DFT results

The Al–F complex (Al<sub>Si</sub>–F<sub>i</sub>) in alpha-quartz SiO<sub>2</sub> (total spin moment of 1 μB in the -1 charge state and 0 μB in the -2 charge state) was studied in HISS (remark: it has rearranged away from the named sites; the pair isn't bound at some charges), where its total mass-weighted distortion ΔQ (-1/-2) equals 3.18 amu^½ Å and its peak atomic displacement for the -1/-2 charge-state pair equals 0.31 Å.
The C–P complex (C<sub>Si</sub>–P<sub>Si</sub>) in 4H-SiC (kk configuration on Si sites, total magnetic moment 1 μ_B for q = 0 and 0 μ_B for q = -1) was studied in r²SCAN (remark: one charge is never the lowest (negative U)), where its total mass-weighted distortion ΔQ (0/-1) equals 1.23 amu^½ Å and its peak atomic displacement for the 0/-1 charge-state pair equals 0.30 Å.
Within r²SCAN, Si-site P in Si<sub>2</sub>N<sub>2</sub>O [Cmc2<sub>1</sub>, No. 36] (total spin moment of 0 μB in the -1 charge state and 1 μB in the -2 charge state) (remark: it has rearranged away from the named sites; one charge is never the lowest (negative U)) is found to have a total mass-weighted distortion ΔQ (-1/-2) of 4.58 amu^½ Å and a peak atomic displacement for the -1/-2 charge-state pair of 0.57 Å.
Within DD-r2SCAN, the Be–vacancy complex (Be<sub>Ga</sub>–V<sub>Ga</sub>) in GaN (total spin moment of 2 μB in the -2 charge state and 1 μB in the -3 charge state) (remark: the pair isn't bound at some charges) is found to have a total mass-weighted distortion ΔQ (-2/-3) of 1.68 amu^½ Å and a peak atomic displacement for the -2/-3 charge-state pair of 0.10 Å.
Within DD-r2SCAN, Ti-site Mg in anatase TiO<sub>2</sub> [I4<sub>1</sub>/amd, No. 141] (total spin moment of 1 μB in the +1 charge state and 0 μB in the 0 charge state) (remark: the same atoms are lower as another defect) is found to have a total mass-weighted distortion ΔQ (+1/0) of 2.60 amu^½ Å and a peak atomic displacement for the +1/0 charge-state pair of 0.21 Å.
Within HSE06, Ca on Sn's site in rutile SnO2 [P42/mnm] (net spin 2 μB at charge 0 and 1 μB at charge -1) is found to have a total mass-weighted distortion ΔQ (0/-1) of 3.12 amu^½ Å and a peak atomic displacement for the 0/-1 charge-state pair of 0.16 Å.
Mg-site Pb in MgO (total spin moment of 1 μB in the +1 charge state and 0 μB in the 0 charge state) was studied in HISS, where its total mass-weighted distortion ΔQ (+1/0) equals 1.09 amu^½ Å and its peak atomic displacement for the +1/0 charge-state pair equals 0.10 Å.
Within DD-r2SCAN, Ir on Ga's site in zinc-blende GaP [F-43m] (net spin 3 μB at charge -1 and 2 μB at charge -2) (remark: the spin is unsure) is found to have a total mass-weighted distortion ΔQ (-1/-2) of 2.62 amu^½ Å and a peak atomic displacement for the -1/-2 charge-state pair of 0.14 Å.
Within r²SCAN, the N–vacancy complex (N<sub>O</sub>–V<sub>O</sub>) in alpha-Al<sub>2</sub>O<sub>3</sub> [R-3c, No. 167] (total magnetic moment 0 μB for q = +3 and 1 μB for q = +2, metastable configuration at q = +2) (remark: it has rearranged away from the named sites) is found to have a total mass-weighted distortion ΔQ (+3/+2) of 6.06 amu^½ Å and a peak atomic displacement for the +3/+2 charge-state pair of 1.32 Å.
Within HISS, Bi on Si's site next to interstitial N in diamond cubic Si [Fd-3m] (net spin 1 μB at charge +1 and 0 μB at charge 0) is found to have a total mass-weighted distortion ΔQ (+1/0) of 4.47 amu^½ Å and a peak atomic displacement for the +1/0 charge-state pair of 0.27 Å.
interstitial O near the interface of Al2O3 on Si(001) (0.5 Å into the amorphous Al2O3 from interface 2, the lower (001) face of Si against Al2O3, bonded to 2 Si at charge 0, bonded to 3 Al at charge -2) was studied in HSE06 (remark: one site in one model; includes a wider rearrangement of the stack; the defect moves or rebonds away from this site; not converged with the cell's size; its depth differs with its charge; this method missed its lab check; includes rebonding), where its mass-weighted distortion ΔQ (0/-2) equals 23.3 amu^½ Å.
A W-site vacancy in 2H-WSe<sub>2</sub> (total magnetic moment 2 μB for q = 0 and 3 μB for q = -1, metastable configuration at q = 0) was studied in DD-r2SCAN (remark: the spin is unsure), where its total mass-weighted distortion ΔQ (0/-1) equals 3.35 amu^½ Å and its peak atomic displacement for the 0/-1 charge-state pair equals 0.12 Å.
Ge-site As in rutile GeO<sub>2</sub> [P4<sub>2</sub>/mnm, No. 136] (total spin moment of 1 μB in the 0 charge state and 0 μB in the -1 charge state) was studied in DD-r2SCAN (remark: one charge is never the lowest (negative U)), where its total mass-weighted distortion ΔQ (0/-1) equals 1.35 amu^½ Å and its peak atomic displacement for the 0/-1 charge-state pair equals 0.12 Å.
Within HSE06, an O vacancy near the interface of HfO<sub>2</sub>/SiO<sub>2</sub> on Si(001) (1.8 Å from the second SiO<sub>2</sub>/HfO<sub>2</sub> interface, numbered 3, into amorphous HfO<sub>2</sub>, 3 Hf bonded) (remark: one site in one model; one charge is only metastable; the glass itself may hold the carrier; this method missed its lab check) is found to have a mass-weighted distortion ΔQ (+1/0) of 4.7 amu^½ Å.
Y-site Sn in cubic Y<sub>2</sub>O<sub>3</sub> [Ia-3, No. 206] (6-fold O-coordinated Y site, mean distance 2.28 Å, total magnetic moment 1 μB for q = -2 and 0 μB for q = -3) was studied in HISS (remark: one charge is never the lowest (negative U)), where its total mass-weighted distortion ΔQ (-2/-3) equals 2.19 amu^½ Å and its peak atomic displacement for the -2/-3 charge-state pair equals 0.18 Å.
Within HSE06, the Si–H complex (Si<sub>N</sub>–H<sub>i</sub>) in beta-Si<sub>3</sub>N<sub>4</sub> [P6<sub>3</sub>/m, No. 176] (3-fold Si-coordinated N site, mean distance 1.74 Å, total magnetic moment 0 μB for q = 0 and 1 μB for q = -1) (remark: one charge is never the lowest (negative U)) is found to have a total mass-weighted distortion ΔQ (0/-1) of 3.59 amu^½ Å and a peak atomic displacement for the 0/-1 charge-state pair of 1.18 Å.
The B–vacancy complex (B<sub>C</sub>–V<sub>C</sub>) in C [Fd-3m, No. 227] (total spin moment of 1 μB in the 0 charge state and 2 μB in the -1 charge state) was studied in HISS, where its total mass-weighted distortion ΔQ (0/-1) equals 0.57 amu^½ Å and its peak atomic displacement for the 0/-1 charge-state pair equals 0.13 Å.
Within HSE06, interstitial H near the interface of SiO2 on Si(001) under 1.5% biaxial compression (1.4 Å into the amorphous SiO2 from interface 1, bonded to 1 Si at charge +1, bonded to 1 O at charge -1) (remark: one site in one model; one charge is only metastable; its rebonding leaves an atom further out short of a bond; the H stays a proton, with its electrons on the stack's own atoms; this method missed its lab check; includes rebonding) is found to have a mass-weighted distortion ΔQ (+1/-1) of 13.0 amu^½ Å.
substitutional zinc (Zn_Hf) near the interface in an amorphous HfO<sub>2</sub>-on-InGa<sub>3</sub>Zn<sub>2</sub>O<sub>8</sub> stack, both layers amorphous (1.3 Å from interface 2 in a-HfO<sub>2</sub>, coordinated by 6 O) was studied in HSE06 (remark: one site in one model; involves a charge at which the stack's own anions bond to each other; not converged with the cell's size; this method missed its lab check; includes rebonding), where its mass-weighted distortion ΔQ (+2/-2) equals 15.9 amu^½ Å.
substitutional germanium (Ge_Hf) near the interface in an amorphous HfO<sub>2</sub>-on-SiO<sub>2</sub> stack, both layers amorphous (0.1 Å from interface 2 in a-HfO<sub>2</sub>, coordinated by 7 O) was studied in HSE06 (remark: one site in one model; the glass itself may hold the carrier; includes a wider rearrangement of the stack; involves a charge at which the stack's own anions bond to each other; this method missed its lab check; includes rebonding), where its mass-weighted distortion ΔQ (+2/0) equals 16.2 amu^½ Å.
Within r²SCAN, O-site C in ferroelectric orthorhombic HfO<sub>2</sub> (O sublattice position coordinated by 3 Hf atoms, mean separation 2.10 Å, total spin magnetization 1 μB (charge state +1), 0 μB (charge state 0), metastable state of the +1 defect) is found to have a total mass-weighted distortion ΔQ (+1/0) of 2.98 amu^½ Å and a peak atomic displacement for the +1/0 charge-state pair of 0.14 Å.
Within HSE06, an O vacancy near the interface of orthorhombic Hf<sub>0.5</sub>Zr<sub>0.5</sub>O<sub>2</sub>(100) on amorphous Al<sub>2</sub>O<sub>3</sub> (1.3 Å from interface 1 in a-Al<sub>2</sub>O<sub>3</sub>, coordinated by 3 Al) (remark: one site in one model; includes a wider rearrangement of the stack; not converged with the cell's size; a lower structure may be missing; this method missed its lab check; includes rebonding) is found to have a mass-weighted distortion ΔQ (+2/0) of 19.5 amu^½ Å.
Within HISS, Zr-site Pt in monoclinic ZrO<sub>2</sub> [P2<sub>1</sub>/c, No. 14] (total magnetic moment 1 μB for q = -1 and 0 μB for q = -2, metastable configuration at q = -2) (remark: one charge is never the lowest (negative U)) is found to have a total mass-weighted distortion ΔQ (-1/-2) of 2.71 amu^½ Å and a peak atomic displacement for the -1/-2 charge-state pair of 0.39 Å.
Zn-site Pb in ZnO (total spin moment of 1 μB in the +1 charge state and 0 μB in the 0 charge state) was studied in HSE06, where its total mass-weighted distortion ΔQ (+1/0) equals 1.89 amu^½ Å and its peak atomic displacement for the +1/0 charge-state pair equals 0.22 Å.
Within r²SCAN, In-site Mo in InP (total spin moment of 2 μB in the +1 charge state and 1 μB in the 0 charge state) is found to have a total mass-weighted distortion ΔQ (+1/0) of 1.33 amu^½ Å and a peak atomic displacement for the +1/0 charge-state pair of 0.04 Å.
Within HSE06+D3(BJ), an O vacancy in the near-interface region of amorphous Al<sub>2</sub>O<sub>3</sub> on a single MoS<sub>2</sub> layer (1.5 Å from interface 1 in a-Al<sub>2</sub>O<sub>3</sub>, coordinated by 3 Al) (remark: one site in one model; one charge is only metastable; includes a wider rearrangement of the stack; not converged with the cell's size; a lower structure may be missing; this method missed its lab check; includes rebonding) is found to have a mass-weighted distortion ΔQ (+2/0) of 14.1 amu^½ Å.
Within r²SCAN, a vacancy of N in h-BN [P63/mmc] (net spin 1 μB at charge 0 and 0 μB at charge -1) is found to have a total mass-weighted distortion ΔQ (0/-1) of 1.84 amu^½ Å and a peak atomic displacement for the 0/-1 charge-state pair of 0.23 Å.
Within HISS, the Si–vacancy complex (Si<sub>Al</sub>–V<sub>Al</sub>) in AlN (total spin moment of 3 μB in the +1 charge state and 2 μB in the 0 charge state) (remark: the spin is unsure) is found to have a total mass-weighted distortion ΔQ (+1/0) of 1.08 amu^½ Å and a peak atomic displacement for the +1/0 charge-state pair of 0.10 Å.
Within DD-r2SCAN, Hf-site Sb in HfZrO<sub>4</sub> [Pc, No. 7] (total magnetic moment 1 μB for q = -2 and 0 μB for q = -3, metastable configuration at q = -3) (remark: one charge is never the lowest (negative U); the same atoms are lower as another defect) is found to have a total mass-weighted distortion ΔQ (-2/-3) of 6.04 amu^½ Å and a peak atomic displacement for the -2/-3 charge-state pair of 0.47 Å.
Within HSE06+D3(BJ), a near-interfacial O_i defect in the a-HfO<sub>2</sub>/single-layer MoS<sub>2</sub> heterostructure (d = 5.5 Å from interface 1 into a-HfO<sub>2</sub>, first shell: 1 Hf / 1 O (charge +1), 3 Hf (charge -2)) (remark: one site in one model; includes a wider rearrangement of the stack; the defect moves or rebonds away from this site; its depth differs with its charge; this method missed its lab check; includes rebonding) is found to have a mass-weighted distortion ΔQ (0/-2) of 16.0 amu^½ Å.
Within HSE06, substitutional nitrogen (N_O) near the interface in an amorphous HfO<sub>2</sub>-on-InGaZn<sub>4</sub>O<sub>7</sub> stack, both layers amorphous (a-HfO<sub>2</sub> side, 2.8 Å from interface 2, local coordination 3 Hf + 1 Zn) (remark: one site in one model; includes a wider rearrangement of the stack; not converged with the cell's size; this method missed its lab check; includes rebonding) is found to have a mass-weighted distortion ΔQ (+5/+2) of 26.6 amu^½ Å.
Co on Ga's site in β-Ga2O3 [C2/m] (on the Ga site with 6 O neighbours at a mean 2.00 Å, net spin 0 μB at charge 0 and 1 μB at charge -1, in a metastable form at charge -1) was studied in DD-r2SCAN (remark: the spin is unsure; a lower electronic state was found), where its total mass-weighted distortion ΔQ (0/-1) equals 2.04 amu^½ Å and its peak atomic displacement for the 0/-1 charge-state pair equals 0.20 Å.